Calculated properties

- Mo3Se2Te4 in P3m1, no. 156: r²SCAN+D3(BJ) V/N 24 Å^3/atom
- CdGePAs in Cc, no. 9: PET-OMAD-S (machine-learned potential) V/N 23 Å^3/atom